Within DD-PBE0 on HSE06 geometries, vanadium (V, which isn't a vacancy) on Al's site in alpha-Al2O3 in R-3c (charge +1, spin 1/2, about C1 symmetry, nucleus: O with 3 Al at 1.87 to 2.00 Å and 1 V at 1.91 Å, 1.91 Å from the atom with the most spin) is found to have a ¹⁷O Fermi contact term of 1.24 MHz, an anisotropic ¹⁷O hyperfine coupling constant b (A∥ = a + 2b) of -5.95 MHz, an oxygen-17 quadrupole coupling constant (QCC) of 2.98 MHz and an integrated spin magnetization in the atom's Voronoi volume of 0.026 electrons.

The Hf_Zr-Ga_Zr complex in monoclinic zirconia (charge 0, spin 1/2, about C1 symmetry, nucleus: O with 3 Zr at 2.05 to 2.21 Å, 2.72 Å from the atom with the most spin) was studied in hybrid DFT (HSE06) (remark: a lower, rearranged state exists), where its ¹⁷O Fermi contact term equals -10.4 MHz, its anisotropic ¹⁷O hyperfine coupling constant b (A∥ = a + 2b) equals -8.41 MHz, its integrated spin magnetization in the atom's Voronoi volume equals 0.047 electrons, its Ns↑ − Ns↓ in the atom's PAW sphere equals 0.002 electrons and its p-orbital spin population in the atom's PAW sphere equals 0.043 electrons.

The Lu_Hf-C_O complex in monoclinic hafnium oxide in P2_1/c, No. 14 (charge +2, spin 1/2, on the O site with 3 Hf at a mean 2.08 Å, about C1 symmetry, nucleus: O with 4 Hf at 2.12 to 2.28 Å, 2.56 Å from the atom with the most spin) was studied in hybrid DFT (HSE06), where its ¹⁷O Fermi contact term equals -9.38 MHz, its anisotropic ¹⁷O hyperfine coupling constant b (A∥ = a + 2b) equals -2.72 MHz, its oxygen-17 quadrupole coupling constant (QCC) equals -1.12 MHz, its EFG asymmetry parameter η equals 0.59, its integrated spin magnetization in the atom's Voronoi volume equals 0.021 electrons and its Ns↑ − Ns↓ in the atom's PAW sphere equals 0.001 electrons.